Simulation summary

Task: estimate the MACE-MPA-0 (machine-learned potential) result for ScBa2O4 (space group No. 139).
Answer: lowest ω_opt(Γ) (< 0 if imaginary) 78.80 cm-1